formula  space group  case  measured  functional  remark  result
RbNiF3  #221  on the lattice of KNiF3  unstrained RbNiF3 (6H hexagonal perovskite, P63/mmc): saturation moment per atom = 0.152 μB (4.2 K)  DFT (r2SCAN)  -  net magnetic moment 0.00 μB/atom
CdAlAsTe  R3m  -  -  DFT-PBEsol  -  mean electron effective mass 0.06 m_e
TaPd  P4/nmm  +3% biaxial strain in the (001) plane  -  PET-MAD-S 1.6 (machine-learned potential)  -  volume 16.7 Å³/atom
Ga3Al2As5  #119  +3% uniaxial strain along [100], other dimensions held  -  DFT (r2SCAN)  -  hole mass (harmonic mean over directions) 0.195 m_e; energy relative to the unstrained cell 8.610 meV/atom; uniaxial stress, positive in tension 4.010 GPa
WMo3VC5  #38  -  -  PET-OMat-S (machine-learned potential)  -  lowest optical phonon at the zone centre (negative if imaginary) 109.8 cm⁻¹
CaMnZnF6  #149  -  -  hybrid DFT (HSE06)  -  net magnetic moment 0.56 μB/atom
Zn6S5Se  #160  -  -  DFT-PBEsol  -  hole mass (harmonic mean over directions) 0.403 m_e
W3VCrN5  #160  -  -  hybrid DFT (HSE06)  not the ground state  theoretical band gap 0.00 eV
C11H17NO3  P1  -1.5% uniaxial strain along [001]  -  r2SCAN+D3(BJ)  -  theoretical band gap 4.61 eV
CdPb3S3Se  #47  on the lattice of MgPb3S3Se  -  hybrid DFT (HSE06)  -  theoretical smallest direct gap 0.610 eV
ZrIrCo4  F-43m  -  -  hybrid DFT (HSE06)  -  density of states within about 0.2 eV of the Fermi level 0.578 states/eV per atom; spin polarisation near the Fermi level -18.59 %; largest spin moment on one atom 2.141 μB
SrLa2Te2F4  I4/mmm  -  -  DFT-PBEsol  -  density 6.279 g/cm³; mean distance to the nearest neighbour 2.689 Å; lattice constant a 4.188 Å; lattice constant c 21.00 Å; mean distance from the Te site to its 9 nearest neighbours 3.356 Å
Cs2UO4  I4/mmm  +0.75% biaxial strain in the (001) plane  -  DFT-PBEsol  without LO-TO splitting  highest zone-center phonon frequency 668 cm-1
Hf3VCo4  #123  -1% biaxial strain in the (001) plane  -  HISS  -  theoretical band gap 0.00 eV
Au2CuPbTe4  #121  -  -  DFT (r2SCAN)  doubtful: it includes the strain energy of another functional's geometry  formation energy -0.10 eV/atom
NbCo6Ti5  #65  -  -  mBEEF  -  theoretical band gap 0.00 eV
ScPd6Te  #123  -  -  hybrid DFT (HSE06)  without LO-TO splitting  highest zone-center phonon frequency 214 cm-1
NbCu3  #139  -  -  SOGGA  -  formation energy 0.09 eV/atom
Au2CdGeSe4  Amm2  -  -  DFT (r2SCAN)  -  formation energy -0.16 eV/atom
RhFe7  #225  on the lattice of RhNi7  -  WC  -  density of states within about 0.2 eV of the Fermi level 1.613 states/eV per atom; spin polarisation near the Fermi level 21.50 %; largest spin moment on one atom 1.250 μB
zinc-blende GaN  #216  -  band gap = 3.3 eV (cubic)  CAM-B3LYP  -  theoretical band gap 6.08 eV
Hf2InO  P63/mmc  -  -  DFT (r2SCAN)  -  formation energy -1.36 eV/atom
Sn4Cd4SeSTe6  P-1  on the lattice of Sn4Ge4SeSTe6  -  DFT (r2SCAN)  -  density of states within about 0.4 eV of the Fermi level 0.149 states/eV per atom
Si2CGe  C2/m  -  -  DFT (LDA)  doubtful: a label or description may not fit the structure that was computed  density of states within about 0.2 eV of the Fermi level 0.269 states/eV per atom